crystal & symmetry & system & functional & result & measured \\
\hline
Cu$_3$CaBa & R-3m & - & r²SCAN & theoretical density 4.81 g cm⁻³; cohesive energy per atom 3.20 eV atom⁻¹; DOS at the Fermi level 0.63 per eV per atom & - \\
OsPtSi & Pnma & (301) surface & r²SCAN & work function Φ 4.85 eV & - \\
LaCaSi & P6$_3$/mmc & - & r²SCAN & average volume per atom 26.9 Å³ per atom & - \\
LiPdH & P4/mmm & - & PBEsol & average volume per atom 9.7 Å³ per atom & - \\
eitelite Na$_2$MgC$_2$O$_6$ & - & - & HSE06+D3 & computed min. direct gap 6.81 eV; theoretical density 2.83 g cm⁻³; formation energy with respect to competing phases -8 meV atom⁻¹ & density = 2.734 g/cm³ (hexagonal, single crystal) \\
Rh$_2$CsSi$_2$ & I4/mmm & - & PBE & enthalpy of formation -0.51 eV atom⁻¹ & - \\
CdBiSe$_2$Br & Pnma & (101) facet & HSE06, with the vacuum from r2SCAN+rVV10 & ionization energy (HSE06) 6.37 eV; HSE06 electron affinity of the most stable surface 4.08 eV & - \\
TaYC$_2$ & Pmmn & - & r²SCAN & net magnetic moment μ 0.00 Bohr magnetons per atom & - \\
Li$_4$NaKO$_3$ & I4mm & - & r²SCAN & enthalpy of formation -1.70 eV atom⁻¹ & - \\
Ru$_2$BaGe$_2$ & Fddd & (111) facet & PBE & work function Φ 2.99 eV & - \\
GaAs, doped with 10^18.1 cm⁻³ Be, grown at 600 °C with anion share 0.42 & - & - & r2SCAN & log₁₀ of the free-hole density n$_h$ in cm⁻³ 18.08; supersaturation Δμ -0.783 eV & - \\
Al$_3$CoO$_6$ & R-3 & - & r²SCAN & net magnetic moment μ 0.00 Bohr magnetons per atom & - \\
MgZnO2 & R-3m & - & r²SCAN & average volume per atom 9.5 Å³ per atom & - \\
AlB2-type uranium disilicide & - & (11-20) facet & PBE & work function Φ 3.80 eV & USi2 (phase not stated): work function = 3 eV (thermionic emission) \\
Al$_{48}$N$_{48}$:Se at a strain of +1.8% & - & - & r2SCAN (Freysoldt) & depth of the (+/−) level -0.0911 eV; photoionisation energy 0.522 eV & - \\
RbTa(BO3)2 & R-3m & - & r²SCAN & net magnetic moment μ 0.00 Bohr magnetons per atom & - \\